r2SCAN gives SrCa5Pd6 intermetallic (Immm) a mean atomic volume of 22.2 A^3/atom.
r2SCAN gives Mg5PtZn4 (P4/mmm) a mean atomic volume of 16.9 A^3/atom.